Computed values

triclinic NbS<sub>2</sub>F<sub>2</sub> (P-1, no. 2) | TASK | average electron effective mass: 2.77 m₀
orthorhombic W<sub>2</sub>Al<sub>2</sub>S<sub>7</sub>O (Imm2, no. 44) | r²SCAN | S–neighbour distance averaged over the 3 closest atoms: 2.419 angstrom
orthorhombic Ga<sub>6</sub>As<sub>5</sub>Sb (Pmm2, no. 25) | optB88-vdW (remark: doubtful: it includes the strain energy of another functional's geometry) | E<sub>form</sub>: -0.28 eV atom⁻¹
Zr6CN5 (P-31m) | r²SCAN | crystal density: 7.123 g cm⁻³ | average nearest-neighbor distance: 2.298 angstrom | a-axis lattice constant: 5.545 angstrom | cell parameter along the c axis: 5.510 angstrom | Zr-site bond length averaged over the 6 nearest neighbours: 2.305 angstrom
orthorhombic ordered W<sub>0.25</sub>Mo<sub>0.75</sub>C (Pmm2, no. 25) | r2SCAN+SOC | mean density of states in a window of roughly ±0.2 eV centred on E<sub>F</sub>: 0.188 states/eV per atom
Ca6S5Se (C2/m), -3% uniaxial strain along [100] | DFT-LDA | volume: 22.0 A^3/atom
rhombohedral Zr<sub>2</sub>V<sub>3</sub>Ir (R-3m, no. 166) | GGA-PBEsol | volume: 16.1 A^3/atom
hexagonal MgC<sub>2</sub> (P6/mmm, no. 191), constrained to the MgB<sub>2</sub> lattice | HSE | mean density of states in a window of roughly ±0.2 eV centred on E<sub>F</sub>: 0.323 states/eV per atom | average electron speed at the Fermi level: 9.651 10⁵ m/s
Li6AsO5I (F-43m) | r²SCAN (remark: doubtful: two programs disagree under PBEsol) | As-site bond length averaged over the 4 nearest neighbours: 1.693 angstrom
tetragonal HfO<sub>2</sub>, under biaxial strain of -3.6% in the (001) plane | PET-OMAD-S (machine-learned potential) | lattice thermal conductivity at 300 K, averaged over x, y and z: 7.058 W/(m·K) | phonon thermal conductivity κ<sub>ph</sub> in the plane normal to c at 300 K: 8.006 W/(m·K) | κ<sub>L</sub> along the c axis at 300 K: 5.161 W/(m·K) | mean κ<sub>lat</sub> of the monoisotopic crystal at T = 300 K: 7.069 W/(m·K) [measured: unstrained HfO2 (monoclinic, P21/c): thermal conductivity 1.14 W/(m K), thermal conductivity 1.67 W/(m K) (311 K)]
D022 TaAl<sub>3</sub>, under biaxial strain of +2% in the (001) plane | r²SCAN | lowest zone-center optical phonon frequency (negative if imaginary): 160.3 cm⁻¹
tetragonal CsMgP (P4/nmm, no. 129) | GGA-PBEsol | volume: 28.2 A^3/atom
orthorhombic In<sub>2</sub>Al<sub>2</sub>P<sub>3</sub>As (Amm2, no. 38) | r²SCAN | lowest zone-center optical phonon frequency (negative if imaginary): 57.73 cm⁻¹ | lattice thermal conductivity at 300 K, averaged over x, y and z: 28.30 W/(m·K) | mean κ<sub>lat</sub> of the monoisotopic crystal at T = 300 K: 28.37 W/(m·K)
cubic AuIn<sub>2</sub> (Fm-3m, no. 225), under biaxial strain of +1% in the (110) plane | PBEsol+D3 | lowest zone-center optical phonon frequency (negative if imaginary): 119.6 cm⁻¹
MgInBi (F-43m) | DFT-LDA | bulk elastic modulus: 43 GPa
Mg2ZrN2 (P-3m1) | SG4 (remark: without LO-TO splitting) | highest Γ-point phonon frequency: 483 cm⁻¹
tetragonal Hg<sub>6</sub>SeTe<sub>5</sub> (P-4m2, no. 115) | r²SCAN | volume: 34.5 A^3/atom
trigonal Tl<sub>7</sub>InS<sub>4</sub> (P3m1, no. 156) | HSE | E<sub>form</sub>: -0.36 eV atom⁻¹
cubic Li<sub>3</sub>SbO<sub>4</sub> (P-43n, no. 218) | HSE | E<sub>form</sub>: -1.71 eV atom⁻¹
Al2NP (Pmn21) | GGA-PBEsol | bulk elastic modulus: 119 GPa
zinc blende BeS (F-43m, no. 216), +2% equibiaxial strain in (110), other strain components zero | PET-OMat-S (machine-learned potential) | E<sub>strained</sub> − E<sub>unstrained</sub>: 8.236 meV/atom | average in-plane normal stress (+ tensile, − compressive): 4.338 GPa
triclinic Zr<sub>3</sub>Se<sub>3</sub>S<sub>2</sub>Te (P1, no. 1) | r2SCAN+rVV10 (remark: without LO-TO splitting) | highest Γ-point phonon frequency: 302 cm⁻¹
orthorhombic ordered Si<sub>0.25</sub>Ge<sub>0.75</sub> (Imm2, no. 44) | DFT-LDA (remark: doubtful: it includes the strain energy of another functional's geometry) | E<sub>form</sub>: 0.03 eV atom⁻¹
orthorhombic BeHgZnSe<sub>3</sub> (Imm2, no. 44) | MS0 | E<sub>form</sub>: -0.56 eV atom⁻¹